DFT results

compound	system	theory	remark	d(C–H) [Å]	bond length d(C-C) [Å]	vertical distance above the highest heavy atom of the adsorbate-free surface [Å]
a-SiO$_2$ (4.1 OH/nm²)	C atom (in C12H14Hf; bonded to 3 H and C; one of 2 alike) of the adsorbed product of the step O-H* + O-Hf(MeCp)2(OMe)* → (O)2Hf(MeCp)2* + MeOH (earlier: Hf(MeCp)2Me(OMe) binds at O-H and loses Me as CH4), adsorbate coverage of 0.69 per nm²	r2SCAN+rVV10	one small patch, and a learned potential made the glass; the surface is metastable, as it has a lower form; the product may have lower forms	1.09	1.49	2.1